Simulation summary

DFT-PBEsol predicts that LuMnC [P4₂/mmc, tetragonal] has a bulk modulus of 132 GPa.
r²SCAN+U gives Fe₂ScMoO₆ [R3, rhombohedral] a bulk modulus of 205 GPa.
DFT-r2SCAN gives V₂Cr₂GaAl [P3m1, trigonal] a bulk modulus of 114 GPa.
DFT-r2SCAN gives Co₃Si [Fm3̄m, cubic] a bulk modulus of 226 GPa.
DFT-r2SCAN gives Li₃Y₂Fe₅Te₁₀ [C2/m, monoclinic] a bulk modulus of 49 GPa.
DFT-r2SCAN gives LiMg₂CoFeS₅ [C2, monoclinic] a bulk modulus of 57 GPa.
DFT-r2SCAN predicts that AlV2O4 [Fd-3m] has a bulk modulus of 217 GPa.
r²SCAN+rVV10 gives MgSiF₆ [R3̄, rhombohedral] a bulk modulus of 39 GPa.
DFT-r2SCAN predicts that Th₁₁Os₈Ta₂B₂O₂₀ [P4/mmm, tetragonal] has a bulk modulus of 216 GPa.
r²SCAN+rVV10 predicts that Cd₈Te₇Se [F4̄3m, cubic] has a bulk modulus of 44 GPa.
r²SCAN+U predicts that Mg₄NiMn₃O₈ [C2/m, monoclinic] has a bulk modulus of 169 GPa.
DFT-r2SCAN predicts that NbMoC [Fdd2, orthorhombic] has a bulk modulus of 273 GPa.